| Crystal | Space group | System | Method | Remark | Result |
|---|---|---|---|---|---|
| Cd6ZnS2Se5 | R3m | -2.4% biaxial strain in the (0001) plane | PET-OMat-S (machine-learned potential) | - | energy difference ΔE with respect to the unstrained lattice 8.782 meV per atom; half-trace of the in-plane stress tensor (compression negative) -2.149 GPa |
| W3CrB4 | Imm2 | under uniaxial strain of +1.5% in the [100] direction | MACE-MPA-0 (machine-learned potential) | - | energy difference ΔE with respect to the unstrained lattice 2.897 meV per atom; axial stress under uniaxial loading (tensile positive) 6.163 GPa |
| BaSr2Hg4 | Immm | biaxially strained by -4.5% in the (001) plane | PET-OMat-S (machine-learned potential) | - | energy difference ΔE with respect to the unstrained lattice 17.77 meV per atom; half-trace of the in-plane stress tensor (compression negative) -1.911 GPa |
| Ga6PAs5 | Cm | biaxially strained by -3% in the (010) plane | GFN1-xTB (tight binding) | - | energy difference ΔE with respect to the unstrained lattice 15.06 meV per atom; half-trace of the in-plane stress tensor (compression negative) -3.544 GPa |
| Co2FeNiS6 | R3 | under uniaxial strain of -0.75% in the [0001] direction | SevenNet-l3i5 (machine-learned potential) | - | energy difference ΔE with respect to the unstrained lattice 0.092 meV per atom; axial stress under uniaxial loading (tensile positive) -0.267 GPa |
| delafossite CuGaO2 | - | applied [1-100]–[0001] shear of +3.38% | DFT (PBEsol) | - | energy difference ΔE with respect to the unstrained lattice 1.172 meV per atom; tangential stress 1.001 GPa |
| Mo2SSe3 | P3m1 | biaxially strained by +3% in the (0001) plane | PET-OMat-S+D3(BJ) (machine-learned potential) | - | energy difference ΔE with respect to the unstrained lattice 23.14 meV per atom; half-trace of the in-plane stress tensor (compression negative) 6.247 GPa |
| Sc2In2Al3N7 | Cm | under uniaxial strain of -1.6% in the [010] direction | r2SCAN meta-GGA | - | energy difference ΔE with respect to the unstrained lattice 2.273 meV per atom; axial stress under uniaxial loading (tensile positive) -4.202 GPa |
| Cu6Fe2SnS8 | P-4m2 | biaxially strained by +1.5% in the (001) plane | PET-OMat-S (machine-learned potential) | not the ground state | energy difference ΔE with respect to the unstrained lattice 2.297 meV per atom; half-trace of the in-plane stress tensor (compression negative) 1.315 GPa |
| MgCu2O3 | Pmmn | under uniaxial strain of -0.5% in the [100] direction | r2SCAN meta-GGA | - | energy difference ΔE with respect to the unstrained lattice 0.293 meV per atom; axial stress under uniaxial loading (tensile positive) -1.498 GPa |
| CdZn3O4 | P-4m2 | -2.25% biaxial strain in the (001) plane, other dimensions held | DFT-LDA | - | energy difference ΔE with respect to the unstrained lattice 12.85 meV per atom; half-trace of the in-plane stress tensor (compression negative) -7.756 GPa |
| Cd3In2Al | Cmmm | (001) plane strained biaxially by -3.6%, remaining dimensions unchanged | PET-MAD-S 1.6 (machine-learned potential) | - | energy difference ΔE with respect to the unstrained lattice 18.42 meV per atom; half-trace of the in-plane stress tensor (compression negative) -3.959 GPa |